DFT results

Compound  Space group  System  Method  Remark  Result
Co6HfZr2Si6  I4/mmm  Co-site Ni (site 2 of 2), 4.17% Ni-doped  DFT (r2SCAN)  -  a-axis lattice constant 3.713 Å; lattice parameter c 28.77 Å; average distance from the dopant site to its 4 nearest neighbors 2.249 Å; per-atom volume change ΔV/V_0 0.064 %
Cs2Ni3S4  Amm2  -  DFT (r2SCAN)  -  a-axis lattice constant 30.56 Å; b-axis length 5.845 Å; lattice parameter c 10.13 Å
Sc2PbZrO6  Pmn2_1  O-site F (site 1 of 4), substitution level 1/24  hybrid DFT (HSE06)  -  a-axis lattice constant 7.845 Å; b-axis length 5.818 Å; lattice parameter c 5.488 Å; average distance from the dopant site to its 3 nearest neighbors 2.293 Å; per-atom volume change ΔV/V_0 0.469 %
FePt3  P4/mmm  Pt-site Ni (site 2 of 2), substitution level 1/24  DFT (r2SCAN)  -  a-axis lattice constant 3.896 Å; lattice parameter c 3.827 Å; average distance from the dopant site to its 12 nearest neighbors 2.699 Å; per-atom volume change ΔV/V_0 -0.890 %
NbMo3Fe8  P3m1  Fe-site Mn (site 4 of 4), substitution level 1/24  DFT (PBEsol)  doubtful  a-axis lattice constant 4.640 Å; lattice parameter c 7.666 Å; average distance from the dopant site to its 12 nearest neighbors 2.523 Å; per-atom volume change ΔV/V_0 0.025 %
ScZn2Ga2  I4/mmm  Ga-site Al, substitution level 1/10  DFT (r2SCAN)  -  a-axis lattice constant 3.942 Å; lattice parameter c 10.86 Å; average distance from the dopant site to its 5 nearest neighbors 2.479 Å; per-atom volume change ΔV/V_0 0.313 %
Al2AsSb  P3m1  -  DFT (r2SCAN)  -  a-axis lattice constant 4.180 Å; lattice parameter c 13.79 Å
B4CO4  I-4  -  hybrid DFT (HSE06)  -  a-axis lattice constant 5.686 Å; lattice parameter c 3.679 Å; crystallographic density D_x 3.330 g/cm^3; mean nearest-neighbor separation 1.499 Å; shortest interatomic distance d_min 1.492 Å
In5AlN4P2  P3m1  -  DFT (r2SCAN)  -  a-axis lattice constant 3.657 Å; lattice parameter c 18.29 Å
diindium pentatelluride  C2/m  -  r2SCAN+D3(BJ)  -  a-axis lattice constant 13.64 Å; b-axis length 4.332 Å; lattice parameter c 9.996 Å
BaPdAgSn2  Cmme  Pd-site Au, substitution level 1/6  DFT (PBEsol)  -  a-axis lattice constant 6.702 Å; b-axis length 6.709 Å; lattice parameter c 11.01 Å; average distance from the dopant site to its 5 nearest neighbors 2.801 Å; per-atom volume change ΔV/V_0 0.619 %
Cu2HgSnTe4  I-42m  Si substituting for Te, 1 in 16  DFT (r2SCAN)  doubtful: the k-mesh, or the interpolation on it, may be too coarse  a-axis lattice constant 6.193 Å; lattice parameter c 12.38 Å
NaCuS  Cmcm  -  hybrid DFT (HSE06)  -  a-axis lattice constant 3.940 Å; b-axis length 6.819 Å; lattice parameter c 8.056 Å; crystallographic density D_x 3.639 g/cm^3; mean nearest-neighbor separation 2.527 Å; average nearest-neighbor distance around Na (CN = 12) 3.038 Å
Hg7Se2Te5  Cm  Se-site S (site 1 of 2), substitution level 1/6  DFT (r2SCAN)  -  a-axis lattice constant 7.905 Å; b-axis length 4.562 Å; lattice parameter c 26.21 Å; average distance from the dopant site to its 4 nearest neighbors 2.637 Å; per-atom volume change ΔV/V_0 -0.541 %
AgGe2As3  Cc  -  DFT (r2SCAN)  -  a-axis lattice constant 7.024 Å; b-axis length 12.33 Å; lattice parameter c 6.961 Å
MnAu3Cu4  Pmma  -  DFT (r2SCAN)  -  a-axis lattice constant 8.870 Å; b-axis length 5.598 Å; lattice parameter c 4.595 Å
Sr2Ni2GeSi  P4mm  -  DFT (r2SCAN)  -  a-axis lattice constant 4.054 Å; lattice parameter c 8.769 Å; crystallographic density D_x 4.532 g/cm^3; mean nearest-neighbor separation 2.607 Å; average nearest-neighbor distance around Ni (CN = 4) 2.317 Å
Ta12MoW5  Cm  middle pair  DFT (r2SCAN)  -  a-axis lattice constant 13.73 Å; b-axis length 9.705 Å; lattice parameter c 10.35 Å; minimum distance between the two molybdenum atoms 3.244 Å
CaFe2BiO6  R3  Fe-site Mn (site 2 of 2), 12.5% Mn-doped  DFT (r2SCAN)  -  a-axis lattice constant 5.455 Å; lattice parameter c 13.37 Å; average distance from the dopant site to its 6 nearest neighbors 1.916 Å; per-atom volume change ΔV/V_0 -0.134 %
AgCu4Bi  F-43m  Ag-site Mg, substitution level 1/4  DFT (r2SCAN)  -  a-axis lattice constant 7.126 Å; average distance from the dopant site to its 16 nearest neighbors 2.987 Å; per-atom volume change ΔV/V_0 0.314 %
ZrTiAs2  P63mc  Mo substituting for Ti, 1 in 8  DFT (r2SCAN)  -  a-axis lattice constant 3.750 Å; lattice parameter c 12.37 Å; average distance from the dopant site to its 6 nearest neighbors 2.617 Å; per-atom volume change ΔV/V_0 -0.208 %
ruthenia  P4_2/mnm  Ru-site Zr, 12.5% Zr-doped  DFT (r2SCAN)  -  a-axis lattice constant 4.550 Å; lattice parameter c 3.105 Å; average distance from the dopant site to its 6 nearest neighbors 2.075 Å; per-atom volume change ΔV/V_0 3.080 %
K2CaHfSe4  P2/m  Ca-site Sb, substitution level 1/4  DFT (r2SCAN)  -  a-axis lattice constant 7.188 Å; b-axis length 4.060 Å; lattice parameter c 7.914 Å; average distance from the dopant site to its 6 nearest neighbors 2.859 Å; per-atom volume change ΔV/V_0 -0.553 %
Rb5CuSb2  R-3m  Rb-site K (next to 8 Rb and 6 Sb), substitution level 1/20  DFT (PBEsol)  -  a-axis lattice constant 6.121 Å; lattice parameter c 28.52 Å; average distance from the dopant site to its 14 nearest neighbors 3.987 Å; per-atom volume change ΔV/V_0 -0.300 %
Mo2V2S7Se  P3m1  Mo-site Cr (site 1 of 2), substitution level 1/6  rVV10  -  a-axis lattice constant 3.221 Å; lattice parameter c 24.61 Å; average distance from the dopant site to its 6 nearest neighbors 2.356 Å; per-atom volume change ΔV/V_0 -0.810 %
Ba4Zn  I4/m  -  DFT (r2SCAN)  -  a-axis lattice constant 10.99 Å; lattice parameter c 4.214 Å; crystallographic density D_x 4.009 g/cm^3; mean nearest-neighbor separation 3.500 Å; average nearest-neighbor distance around Zn (CN = 8) 3.500 Å
Zr6PtIn  Pm-3  -  DFT (r2SCAN)  -  a-axis lattice constant 5.534 Å
Sr4ZnIn3  P4/mmm  -  DFT (r2SCAN)  -  a-axis lattice constant 3.989 Å; lattice parameter c 16.35 Å; crystallographic density D_x 4.853 g/cm^3; mean nearest-neighbor separation 3.464 Å; shortest interatomic distance d_min 3.407 Å
VMo  Pmmn  -  DFT (r2SCAN)  -  a-axis lattice constant 3.076 Å; b-axis length 4.367 Å; lattice parameter c 8.570 Å; crystallographic density D_x 8.474 g/cm^3; mean nearest-neighbor separation 2.605 Å; shortest interatomic distance d_min 2.577 Å
TaMoS4  R3m  Ta-site Bi, substitution level 1/4  r2SCAN+D3(BJ)  -  a-axis lattice constant 3.316 Å; lattice parameter c 36.58 Å; average distance from the dopant site to its 6 nearest neighbors 2.665 Å; per-atom volume change ΔV/V_0 4.611 %
Zr4InC2S  P-6m2  -  DFT (r2SCAN)  -  a-axis lattice constant 3.396 Å; lattice parameter c 13.60 Å
TaNb2CN2  P3m1  C-site Se (site 1 of 2), substitution level 1/8  DFT (r2SCAN)  -  a-axis lattice constant 3.022 Å; lattice parameter c 16.80 Å; average distance from the dopant site to its 6 nearest neighbors 2.409 Å; per-atom volume change ΔV/V_0 2.616 %